Crystal; Space group; Theory; Remark; Energy relative to the composition-weighted average of BaAg2Ga3 and BaHg2Ga3 in their P6/mmm forms [meV/atom]
BaAgHgGa3; P63/mmc; r2SCAN-L; doubtful: it includes the strain energy of another functional's geometry; 2.748